{"formula": "GdNi4In", "sg": "#216", "xc": "r2SCAN-L", "remark": "doubtful: it includes the strain energy of another functional's geometry", "energy of formation [eV per atom]": -0.35}
{"formula": "Ta4MoC4", "sg": "#87", "xc": "BEEF-vdW", "remark": "doubtful: it includes the strain energy of another functional's geometry", "energy of formation [eV per atom]": -0.58}
{"formula": "Al5PSb2As2", "sg": "#8", "xc": "WC", "energy of formation [eV per atom]": -0.34}
{"formula": "YScCS", "sg": "#186", "xc": "DFT (PBEsol)", "energy of formation [eV per atom]": -1.35}
{"formula": "Hf4AlP", "sg": "#124", "xc": "HSE06 hybrid DFT", "remark": "doubtful: it includes the strain energy of another functional's geometry", "energy of formation [eV per atom]": -0.72}
{"formula": "BaSrIn", "sg": "F-43m", "xc": "MACE-MPA-0 (machine-learned potential)", "energy of formation [eV per atom]": -0.22}
{"formula": "Sc6Sn2Si", "sg": "#189", "xc": "PET-OMAD-S (machine-learned potential)", "energy of formation [eV per atom]": -0.65}
{"formula": "ReWCr10", "sg": "#2", "xc": "LAK", "remark": "doubtful: it includes the strain energy of another functional's geometry", "energy of formation [eV per atom]": 0.50}
{"formula": "Ta2W3Mo2", "sg": "C2/m", "xc": "r2SCAN+SOC", "energy of formation [eV per atom]": -0.11}
{"formula": "TaV2Si6", "sg": "#21", "xc": "OFR2", "remark": "doubtful: it includes the strain energy of another functional's geometry", "energy of formation [eV per atom]": -0.42}
{"formula": "Mg4BiSbP2O12", "sg": "Amm2", "xc": "WC", "remark": "doubtful: it includes the strain energy of another functional's geometry", "energy of formation [eV per atom]": -2.31}
{"formula": "PtIn5", "sg": "#140", "xc": "optPBE-vdW", "remark": "doubtful: it includes the strain energy of another functional's geometry", "energy of formation [eV per atom]": -0.15}
{"formula": "La6ZnBi2", "sg": "#189", "xc": "PET-OMat-S (machine-learned potential)", "energy of formation [eV per atom]": -0.52}
{"formula": "ZrCoCu2", "sg": "#139", "xc": "HSE06 hybrid DFT", "remark": "doubtful: it includes the strain energy of another functional's geometry", "energy of formation [eV per atom]": 0.02}
{"formula": "Zr2Rh2In", "sg": "P4/mbm", "xc": "PET-OMat-S (machine-learned potential)", "energy of formation [eV per atom]": -0.72}
{"formula": "Y3NiLiCuAl3", "sg": "#190", "xc": "PET-OMat-S (machine-learned potential)", "energy of formation [eV per atom]": -0.41}
{"formula": "Mo12Rh3Pb", "sg": "#202", "xc": "MACE-MPA-0 (machine-learned potential)", "energy of formation [eV per atom]": 0.08}
{"formula": "MgSc2MnO6", "sg": "#148", "xc": "r2SCAN+rVV10", "remark": "doubtful: it includes the strain energy of another functional's geometry", "energy of formation [eV per atom]": -3.14}
{"formula": "Zr10ZnCdPb6", "sg": "#162", "xc": "r2SCAN meta-GGA", "energy of formation [eV per atom]": -0.40}
{"formula": "Fe5Co4Ni", "sg": "#83", "xc": "DFT (PBEsol)", "energy of formation [eV per atom]": 0.00}
{"formula": "TiGeN2O", "sg": "Cc", "xc": "AM05", "remark": "doubtful: it includes the strain energy of another functional's geometry", "energy of formation [eV per atom]": -1.21}
{"formula": "CsAu2As", "sg": "#63", "xc": "DFT (PBEsol)", "energy of formation [eV per atom]": -0.29}
{"formula": "InSnSb", "sg": "R3m", "xc": "PET-MAD-S 1.6 (machine-learned potential)", "energy of formation [eV per atom]": 0.03}
{"formula": "RuCo4Al4Si", "sg": "#38", "xc": "PET-OMat-S (machine-learned potential)", "energy of formation [eV per atom]": -0.62}
{"formula": "YAgAl", "sg": "#187", "xc": "OFR2", "remark": "doubtful: it includes the strain energy of another functional's geometry", "energy of formation [eV per atom]": -0.45}
{"formula": "Ag2TeSeS", "sg": "Cm", "xc": "r2SCAN meta-GGA", "energy of formation [eV per atom]": -0.03}
{"formula": "Ag2Se", "sg": "Pnma", "xc": "TM", "remark": "doubtful: it includes the strain energy of another functional's geometry", "energy of formation [eV per atom]": -0.03, "experiment": "Ag2Se (P212121): formation enthalpy = -9 kcal/mol (298 K)"}
{"formula": "Nb6Mo5Ge", "sg": "Immm", "xc": "r2SCAN+SOC", "remark": "doubtful: it includes the strain energy of another functional's geometry", "energy of formation [eV per atom]": -0.16}
{"formula": "SrNi4In2", "sg": "#140", "xc": "MACE-MPA-0 (machine-learned potential)", "energy of formation [eV per atom]": -0.20}
{"formula": "Sc6N5", "sg": "#12", "xc": "SevenNet-l3i5 (machine-learned potential)", "energy of formation [eV per atom]": -1.80}
{"formula": "TaVCrC2", "sg": "#160", "xc": "optPBE-vdW", "remark": "doubtful: it includes the strain energy of another functional's geometry", "energy of formation [eV per atom]": -0.38}
{"formula": "InSbS", "sg": "#8", "xc": "r2SCAN+D3(BJ)", "energy of formation [eV per atom]": -0.45}